ZrSc2Ir6Co3 (No. 12); r²SCAN+rVV10 (remark: doubtful: the cells may be in different spin or electronic states, so their differences needn't come from the stated change); energy of mixing from ZrIr2Co and ScIr2Co in the P4/mmm structure -7.999 meV/atom
Zr2ScIr6Co3 (No. 12); BEEF-vdW (remark: doubtful: the cell and its end members may not have kept one structure); energy of mixing from ZrIr2Co and ScIr2Co in the P4/mmm structure 4.451 meV/atom